Simulation summary

1. Mn(IO3)2 (space group P21): HSE06 hybrid DFT calculated Eg (direct) 3.45 eV, calculated band gap with SOC 3.36 eV